Calculated properties

Crystal; System; Method; Remark; Direction-averaged optical permittivity
Pr-substituted polar orthorhombic HfO2 with Pr on 12.5% of cation sites and 3.12% of the O sites vacant to compensate it; stress-free, one quasi-random Hf28Pr4O62 cell; DFT-HSE06; "not checked against measurements; the polar phase is strongly distorted"; 4.34
polar orthorhombic (Pca21) Hf0.5Zr0.5O2 with La on 12.5% of the cation sites and W on 6.25% of the cation sites; stress-free, one quasi-random Hf13Zr13La4W2O64 cell; DFT (LDA); not checked against measurements; 5.42
t-Hf0.5Zr0.5O2:Sc (P42/nmc) with 6.25% Sc on the cation sublattice and 1.56% charge-compensating V_O on the O sublattice; clamped to the polar phase's (111) plane at -2% biaxial strain, in its own lowest orientation, one quasi-random Hf15Zr15Sc2O63 cell; r2SCAN+rVV10; "not checked against measurements; the tetragonal cell is distorted, and is tetragonal only on average"; 4.84
t-HfO2:Gd (P42/nmc) with 6.25% Gd on the cation sublattice and 1.56% charge-compensating V_O on the O sublattice; clamped to the polar phase's (001) plane at +3% biaxial strain, in its own lowest orientation, one quasi-random Hf30Gd2O63 cell; r2SCAN+rVV10; "not checked against measurements; the tetragonal cell is distorted, and is tetragonal only on average"; 4.52